Simulation summary

Formula; Space group; Functional; Volume [Å³/atom]
Ni₂Pd₆Fe; Fmmm, #69; PET-OMat-S (machine-learned potential); 14.0
Cs₂SI₂Br₄; I4/mmm, #139; PET-MAD-S 1.6 (machine-learned potential); 37.0